Computed values

Formula; Symmetry; Case; Theory; Result
K2Ge3O7; #15; gap: G0W0; the Bethe-Salpeter equation (on r2SCAN's bands); "Bethe-Salpeter binding energy Eb of the first singlet exciton 1.048 eV; energy of the first bright exciton relative to the lowest singlet exciton 47 meV; energy of the first non-dark singlet exciton relative to the lowest singlet 47 meV; total oscillator strength per unit volume of the lowest-energy bright exciton 0.67 per nm³; polarization-maximized oscillator strength of the lowest bright excitonic transition 2.0 per nm³; ΔEST 228.4 meV"
ScCuSi; #189; -; phonons alone in r2SCAN, at 300 K; mean free path of conduction electrons at 300 K with the r2SCAN meta-GGA 15.8 nm
HfWSi; #216; -; DFT (r2SCAN); "planar-surface αs 32 %; plasmonic quality factor −ε1/ε2 at 633 nm 0.91; 633 nm reflectivity 74 %"
La2ON; R-3m; -; DFT-PBEsol; 300 K nanowire resistivity for a square cross section 8 nm on a side 34.0 μΩ cm